DFT results

* HfTi2Ga4 intermetallic (space group Immm, No. 71), at 8 GPa: LDA DOS near EF (about ±0.2 eV) 0.442 states/eV per atom